Ge4S7Te in Pm
functional: HSE06+D3(BJ)
V/N: 20 A^3/atom